Within rev-vdW-DF2, the band of the Si-O stretch of O bonded to B and Si (mixed with the B-Cl stretch of Cl bonded to B; one mode per cell) at the reacting site after the step O-SiMe3* + BCl3 → O-BCl2* + SiMe3Cl (earlier: SiMe3(NMe2) binds at O-H and loses NMe2 as HNMe2) on α-cristobalite SiO2(101) slab bearing 4.9 single silanols (≡Si-OH) per square nanometer of surface (1.6 nm² cell) (remark: the product may have lower forms) is found to have a mean length of the stretching bonds of 1.653 Å.